r2SCAN predicts that tetragonal CaCo2Ga2B (P4/mmm) (remark: metallic, and in good metals electrons carry most of the heat) has a bulk/shear modulus ratio of 1.49, a longitudinal elastic wave velocity (v_l) of 6.03 km/s, a S-wave velocity V_S of 3.59 km/s, a mean sound velocity v_m of 3.97 km/s, a characteristic Debye temperature Θ of 489 K and a minimum lattice thermal conductivity of 1.3 W/m·K.
r2SCAN predicts that monoclinic Y8CoAu2 (C2/m) (remark: metallic, and in good metals electrons carry most of the heat) has a bulk/shear modulus ratio of 2.17, a longitudinal elastic wave velocity (v_l) of 3.70 km/s, a S-wave velocity V_S of 1.98 km/s, a mean sound velocity v_m of 2.21 km/s, a characteristic Debye temperature Θ of 220 K and a minimum lattice thermal conductivity of 0.48 W/m·K.